Rh(CH2CHCH2)2(CH2CHCH)(a) → Rh(CH2CHCH2)2(a) + CH2CHCH(a), RhAl(110), Al/Rh termination; harmonic transition-state theory on rev-vdW-DF2 (remark: this method missed its lab check on barriers); decadic logarithm of the forward rate coefficient in s⁻¹ at 200 °C 9.0; decadic logarithm of the forward rate coefficient in s⁻¹ at 300 °C 9.9; decadic logarithm of the forward rate coefficient in s⁻¹ at 400 °C 10.5; common logarithm of the rate constant of the back reaction in s⁻¹ per site, at 300 °C and unit coverages 7.0
CF2C(O)CCO(a) → CFC(O)CCO(a) + F(a) on the Cu(111) facet; harmonic transition-state theory on optB88-vdW//rev-vdW-DF2 (remark: the same calculation in rev-vdW-DF2 missed its lab check on barriers); decadic logarithm of the forward rate coefficient in s⁻¹ at 200 °C 7.3; decadic logarithm of the forward rate coefficient in s⁻¹ at 300 °C 8.3; decadic logarithm of the forward rate coefficient in s⁻¹ at 400 °C 9.0; common logarithm of the rate constant of the back reaction in s⁻¹ per site, at 300 °C and unit coverages 6.4
Li2CdSn (Fm-3m), r2SCAN structure; LAK (remark: the lattice has imaginary phonons at 295 K in one or more functionals); Sharvin conductance per unit area through the (001) plane 0.522 ×10¹⁵ S/m²; Sharvin conductance per unit area through the (110) plane 0.580 ×10¹⁵ S/m²; Sharvin conductance per unit area through the (111) plane 0.593 ×10¹⁵ S/m²
Si dangling bond back-bonded to two N and one O near the Si4O5N2/Si(001) interface, 1.9 Å into the amorphous Si4O5N2 from interface 1, total charge 0, reaction: Si• + H2 → Si-H + H; r²SCAN + harmonic transition-state theory (remark: one path at one site in one model; only H's modes are counted; no tunnelling; not checked against measurements); H/D KIE for the forward step at 125 °C 4.4; H/D KIE for the forward step at 400 °C 2.8; KIE (kH/kD) of the reverse reaction at 125 °C 2.0; KIE (kH/kD) of the reverse reaction at 400 °C 1.7
fluorine-terminated m-HfO2(-111) with a F surface density of 18.3 nm⁻², ligand transfer F* + AlCl(CH3)2 → CH3* + AlFCl(CH3), which hands CH3 to a top Hf atom (originally bonded to 5 F and 3 O), simulation cell with a 1.31 nm² cross-section parallel to the surface; transition-state theory on r²SCAN+rVV10 (remark: this method missed its lab check on barriers; a higher saddle may lie on the way; other bonds change too; the barrier may be largely the molecule's release from another site; the products lie above the transition state; the starting site has a lower form; the surface is metastable, as it has a lower form); log10 of the reaction rate per free site (s⁻¹) from the gas at 1 Torr and 350 °C 1.8; log10 of the rate coefficient in s⁻¹ for crossing the activation barrier from the adsorbed state, 150 °C -0.5; log10 of the rate coefficient in s⁻¹ for crossing the activation barrier from the adsorbed state, 250 °C 1.9; log10 of the rate coefficient in s⁻¹ for crossing the activation barrier from the adsorbed state, 350 °C 3.6
the reaction 2 Rh(CH2CHCH2)(CO)2(g) + 9 AlH(CH3)2(g) → Rh2Al9(s) + 3 C2H2(g) + 4 CO(g) + 2 H2(g) + 9 CH3(g) + 9 CH4(g); CCSD(T) with measured sublimation enthalpies and rev-vdW-DF2's formation energy of the solid; ΔH_rxn(298 K) 7.16 eV
SiOCH, modeled as methylated amorphous SiO2 with 2.8 Si-CH3 and 1.4 OH per nm², reaction O-H* + SiCl4 → O-SiCl3* + HCl, lateral cell area 1.45 nm², under 10 Pa of gas; transition-state theory on rev-vdW-DF2//r²SCAN+rVV10 (remark: this method missed its lab check on sticking probabilities; one patch of a glass that a learned potential made; the slab may have a lower form); activation energy for reaction out of the adsorbed state from the Arrhenius equation at 250 °C 0.94 eV; log10(k/s⁻¹) from the adsorbed state at 250 °C 2.3; log10 kr (reverse reaction, kr in s⁻¹) at 250 °C -1.7; log10 of the reactive sticking coefficient at 250 °C -10.4
Si (elemental silicon), niobium interstitial defect (Nb_i), charge +1, spin 1, about C3v symmetry, nucleus: Si with 4 Si at 2.35 to 2.36 Å, 4.52 Å from the atom with the most spin, mean of 3 alike; HSE06 (remark: sensitive to the k-mesh; the isotropic part lacks core polarization); A_iso(²⁹Si) 4.66 MHz; b(²⁹Si) (A∥ = a + 2b) 0.28 MHz